Task: estimate the r2SCAN result for GeSi2O6 (C222, orthorhombic) (uniaxially strained by +0.5% along [100]).
Answer: elastic strain energy 0.144 meV/atom and uniaxial tensile stress (negative in compression) 0.634 GPa

Q: What does r2SCAN give for Hf2TiMoSi4 (Pm) (+2% biaxial strain in the (001) plane, other dimensions held) (remark: doubtful)?
A: The elastic strain energy is 14.95 meV/atom.

Task: estimate the EAM (force field) result for WMo2 (P-3m1, trigonal) (uniaxially strained by +3% along [0001]).
Answer: elastic strain energy 13.47 meV/atom and uniaxial tensile stress (negative in compression) 8.878 GPa

Task: estimate the bond-order (force field) result for ZnTe (F-43m, cubic) ((111) plane strained biaxially by -1%).
Answer: elastic strain energy 1.748 meV/atom and half-trace of the in-plane stress tensor (compression negative) -1.039 GPa

Task: estimate the MACE-MPA-0 (machine-learned potential) result for ordered NiSi0.5Ge0.5 (Pmc21, orthorhombic) (under uniaxial strain of -2.25% in the [010] direction, other dimensions fixed).
Answer: elastic strain energy 4.168 meV/atom and uniaxial tensile stress (negative in compression) -4.684 GPa

Q: What does r2SCAN give for Sr2AlNbO6 (P4/mmm, tetragonal) (uniaxially strained by +0.75% along [100])?
A: The elastic strain energy is 0.584 meV/atom and the uniaxial tensile stress (negative in compression) is 2.264 GPa.

Q: What does PBE give for In2GaSb3 (Pm) (-1.5% uniaxial strain along [001])?
A: The elastic strain energy is 1.504 meV/atom and the uniaxial tensile stress (negative in compression) is -0.924 GPa.

Task: estimate the rigid-ion Morse (force field) result for infinite-layer CaCoO2 (P4/mmm, tetragonal) (uniaxially strained by +2% along [100]).
Answer: elastic strain energy 2.626 meV/atom and uniaxial tensile stress (negative in compression) 3.352 GPa

Task: estimate the MACE-MPA-0 (machine-learned potential) result for TiSiO4 (C2, monoclinic) ((010) plane strained biaxially by -1%).
Answer: elastic strain energy 0.849 meV/atom and half-trace of the in-plane stress tensor (compression negative) -0.799 GPa

Task: estimate the PET-OMat-S (machine-learned potential) result for Ag2Sn3 (P-3m1, trigonal) (under uniaxial strain of -3% in the [11-20] direction, other dimensions fixed) (remark: doubtful: it relaxed to a cell whose proportions differ from the given one's by over 8%).
Answer: elastic strain energy 4.230 meV/atom and uniaxial tensile stress (negative in compression) -1.896 GPa

Q: What does SevenNet-l3i5 (machine-learned potential) give for GeBiSbTe4 (P2, monoclinic) ((001) plane strained biaxially by +2.4%)?
A: The elastic strain energy is 3.648 meV/atom and the half-trace of the in-plane stress tensor (compression negative) is 0.701 GPa.

Task: estimate the r2SCAN+rVV10 result for PbSi2CGe2 (P3m1, trigonal) ((0001) plane strained biaxially by -1.6%) (remark: doubtful).
Answer: elastic strain energy 5.725 meV/atom

Q: What does PBEsol give for MgZn3O4 (P3m1) (+1% biaxial strain in the (0001) plane)?
A: The elastic strain energy is 1.453 meV/atom and the half-trace of the in-plane stress tensor (compression negative) is 2.067 GPa.

Q: What does PET-MAD-S 1.6 (machine-learned potential) give for LiNiO6Cl (P312, trigonal) ((11-20) plane strained biaxially by -1%)?
A: The elastic strain energy is 1.170 meV/atom and the half-trace of the in-plane stress tensor (compression negative) is -2.050 GPa.

Task: estimate the PBEsol result for a sheet of Hf2ZrS4Se2 (+3.2% uniaxial strain along a shortest lattice vector, other dimensions held).
Answer: elastic strain energy 9.006 meV/atom and uniaxial stress (tension positive) 2.294 N/m

Q: What does r2SCAN give for W2NbCrN4 (P3m1, trigonal) ((0001) plane strained biaxially by +1%) (remark: doubtful)?
A: The elastic strain energy is 4.539 meV/atom.

Task: estimate the MACE-MPA-0 (machine-learned potential) result for CoAgCu (P3m1, trigonal) ((0001) plane strained biaxially by -1.5%).
Answer: elastic strain energy 6.021 meV/atom and half-trace of the in-plane stress tensor (compression negative) -4.829 GPa

Q: What does SCAN give for ordered Sn0.25Si0.75 (R3m, rhombohedral) (uniaxially strained by +3% along [0001])?
A: The elastic strain energy is 10.06 meV/atom and the uniaxial tensile stress (negative in compression) is 4.594 GPa.

Q: What does PET-MAD-S 1.6 (machine-learned potential) give for ordered Sn0.5Si0.5C (P3m1, trigonal) (uniaxially strained by +3% along [1-100])?
A: The elastic strain energy is 10.69 meV/atom and the uniaxial tensile stress (negative in compression) is 8.598 GPa.

Q: What does PET-MAD-S 1.6 (machine-learned potential) give for ordered W0.5Mo0.5N (P3m1, trigonal) (shear strain of +1.8% between the [11-20] and [1-100] directions)?
A: The elastic strain energy is 1.307 meV/atom and the τ is 2.429 GPa.

Q: What does PBEsol give for ordered Hf0.5Zr0.5SiO4 (I-4m2, tetragonal) (+4.5% biaxial strain parallel to (001), zero out-of-plane strain) (remark: doubtful)?
A: The elastic strain energy is 54.62 meV/atom.

Task: estimate the PET-MAD-S 1.6 (machine-learned potential) result for WTi2V2C5 (R3m, rhombohedral) ((0001) plane strained biaxially by +0.8%).
Answer: elastic strain energy 1.782 meV/atom and half-trace of the in-plane stress tensor (compression negative) 3.680 GPa

Q: What does PET-MAD-S 1.6 (machine-learned potential) give for ordered Hf0.5Zr0.5O2 (Pmmn, orthorhombic) (-3% biaxial strain parallel to (001), zero out-of-plane strain)?
A: The elastic strain energy is 40.84 meV/atom and the half-trace of the in-plane stress tensor (compression negative) is -20.71 GPa.

Q: What does PET-OMat-S (machine-learned potential) give for TiVO4 (Cmmm, orthorhombic) ((100) plane strained biaxially by -2.4%)?
A: The elastic strain energy is 21.95 meV/atom and the half-trace of the in-plane stress tensor (compression negative) is -14.69 GPa.